DFT results

When ferroelectric lithium tantalate (11-20) (t_film = 5.1 Å) is calculated with HSE06@PBE, the calculated min. direct gap is 5.675 eV. As measured, bulk LiTaO3 (R3c) has a smallest direct gap of 4.9 eV (298 K).
We ran DFT (PBE) on the (11-20) surface of PbSnSeTe (R3m) (6.6 Å film) (remark: doubtful: it includes the strain energy of another functional's geometry) and found that its surface energy is 0.36 J/m².
We ran DFT (PBEsol) on Bi2Sb2SeTe5 (010) (Cm) (t_film = 6.4 Å) and found that its ionization energy is 4.61 eV.
When HfLiNaO6W (R3) is calculated with DFT (PBE), the E_form is -2.57 eV/atom.
When GeMgO2 (P21/m) is calculated with DFT (PBE), the average volume per atom is 14.1 Å3/atom.
When a neutral vacant O site (VO) (site 1 of 4) in zinc metasilicate (Imm2) (vs. pure elements, 30 atoms/cell) is calculated with PBE+D3(BJ) (remark: doubtful: it includes the strain energy of another functional's geometry), the energy of formation is 5.74 eV.
We ran MACE-MPA-0 (machine-learned potential) on B2CoNi (100) (C2/m) (t_film = 10.8 Å) and found that its surface energy is 2.28 J/m².
We ran DFT (PBEsol) on calcium sulfate (110) (F-43m) (t_film = 12.0 Å) and found that its mean nearest-neighbour distance is 1.610 Å, its distance between the top and bottom atomic planes of the slab is 7.471 Å and its min. internuclear distance is 1.476 Å.
We ran DFT (PBE) on FeS2Se2Ti2 (001) (C2/m) (t_film = 10.5 Å) (remark: doubtful: it includes the strain energy of another functional's geometry) and found that its surface energy is 1.15 J/m².
When O8ScTa2Y (P2) is calculated with DFT (PBEsol), the mean nearest-neighbour (NN) distance of tantalum for a coordination number of 6 is 2.005 Å.
When Ti2Mo2CN (Imm2) is calculated with DFT (PBE), the length of lattice vector a is 4.203 Å, the unit cell dimension b is 4.259 Å, the c-axis length is 8.537 Å, the D_calc is 6.817 g cm⁻³, the mean nearest-neighbour distance is 2.038 Å and the min. internuclear distance is 2.018 Å.
We ran DFT (r2SCAN) on ordered Mg0.2Zn0.8S (100) (Imm2) (t_film = 7.6 Å) and found that its electron affinity (EA) is 3.20 eV.
When Ga5N2Sb3 (C2) is calculated with PBEsol+D3(BJ), the near-Fermi-level density of states (DOS, window half-width ≈ 0.4 eV) is 0.046 states/eV per atom.
When Ge7C (P-43m) is calculated with MACE-MPA-0 (machine-learned potential), the G_Hill is 29.01 GPa, the VRH-averaged elastic modulus E is 77.47 GPa, the maximum phonon frequency at Γ (simulation cell) is 409.7 cm^-1, the ΔE_mix vs. Fd-3m C and Fd-3m Ge is 264.7 meV per atom, the Voigt-Reuss-Hill Poisson ratio ν_VRH is 0.335 and the estimated Vickers hardness (empirical correlation) is 4.380 GPa.
We ran WC on CaF2-type nickel disilicide (111) (t_film = 15.7 Å) and found that its near-Fermi-level density of states (DOS, window half-width ≈ 0.2 eV) is 0.334 states/eV per atom.
We ran DFT (PBEsol) on the (010) surface of alpha-HGaO2 (Pnma) (7.4 Å film) and found that its distance between the top and bottom atomic planes of the slab is 6.378 Å and its min. internuclear distance is 1.028 Å.